Crystal  Symmetry  System  Theory  Remark  Result
Mg₂ZnSeS₂  Cmc2₁, no. 36  -  hybrid DFT (HSE06)  -  calculated minimum direct band gap 3.88 eV
Fe₃NiAs₈  P2/m, no. 10  -  DFT (r2SCAN)  -  ΔHf -0.17 eV/atom
LuMg2Ir  Cmcm  -  DFT (r2SCAN)  -  atomic volume 20.6 Å³/atom
HfAg  P4/nmm, no. 129  -  DFT (r2SCAN)  -  atomic volume 19.2 Å³/atom
La₄Al₃O₁₀  I4/mmm, no. 139  -  DFT (r2SCAN)  -  ρ 6.68 g/cm³; formation energy ΔEcp relative to the most competing phases 45 meV per atom; cohesive energy of the solid 6.75 eV/atom; DOS at EF 0.14 per eV per atom
NdCoAsH  P4/nmm, no. 129  -  DFT (r2SCAN)  4f moments left out; the magnetic order is undecided  max. atomic moment 0.93 μ_B; volume magnetization μ0M 0.17 T; magnitude of the spin polarisation of the Fermi-level density of states 9 %; magnetic energy difference ΔE = E_other − EFM (lowest-energy other order) 2 meV per magnetic atom
CoNi₇Si₈  P-1, no. 2  Heᵢ  DFT (r2SCAN)  -  single-atom helium binding energy in the host -3.94 eV; volume change on inserting one He atom 7.1 Å^3; change in total cell magnetisation on addition of one helium atom 0.00 μ_B
Mo3Se4  R-3  (21-31) surface  DFT (r2SCAN)  -  specific surface energy 0.40 J/m2